We ran ωB97M-V/SMD//B3LYP-D4 on the 1st TS of In-O scission in In2O3 wet etching (etchant HCl, water solvent, cluster model In(OH)F(H2O)-OIn(OH)2(H2O)) (3 further explicit waters, etchant at 1 mol/L, its parts already together, a path on which the metal first binds the new group; at this point: In-Cl forms) and found that its WBI(In–O_leaving) is 0.36 and its WBI of the forming In–Cl bond is 0.21.